Computed values

Within r2SCAN+rVV10, one Mn atom on free-standing pristine monolayer WSe$_2$ in the 1H phase, under 2% biaxial tension (at the site where it adsorbs) (remark: the spin state depends on the k-mesh) is found to have an atomic moment of manganese by Hirshfeld analysis of 5.38 μ_B and a total magnetization of 5 μ_B.